compound & symmetry & system & functional & remark & theoretical E$_{gap}$ [eV] & observed \\
\hline
Tl$_2$HfCl$_2$Br$_4$ & C2/m, No. 12 & - & rSCAN & - & 3.5 & - \\
TiNiGa & P$\bar{6}$2m, No. 189 & - & HSE06 hybrid DFT & - & 0.0 & - \\
ZrVGe & I4/mmm, No. 139 & - & PBEsol+DMFT & - & 0.0 & - \\
BaMnPF & P4/nmm & - & HSE06 hybrid DFT & doubtful & 0.6 & - \\
luzonite-type InGa$_3$P$_4$ & - & - & DD-RSH-CAM & - & 2.1 & - \\
CuBiOTe & P4/nmm, No. 129 & - & HSE06 hybrid DFT & - & 0.5 & band gap = 0.4 eV (approximate value) \\
MgZnSn2Sb4 & I-4 & at 4.5 GPa & DFT-LDA & - & 0.2 & - \\
NiPt2Co & P4/mmm & - & HSE06 hybrid DFT & - & 0.0 & - \\
AgGaP2Se2S4 & P1 & - & HSE06+D3(BJ) & - & 1.8 & - \\
BaMoO$_4$ (barium molybdate(VI)) & Cmcm, No. 63 & - & DFT (PBEsol) & - & 4.1 & BaMoO4 (scheelite, I41/a): optical gap = 4.47 eV (powder, ball-milled 30 min at 850 rpm, crystallite size 27 nm, UV-Vis absorption) \\
Ca$_2$AuAs & Fm$\bar{3}$m, No. 225 & in the Ca$_2$AuSb lattice & LDA (VWN)+SOC & doubtful: the gap is so narrow that the bands may be crossed or inverted & 0.0 & - \\
K2Mg3SnP4 & C222 & - & r2SCAN meta-GGA & - & 1.4 & - \\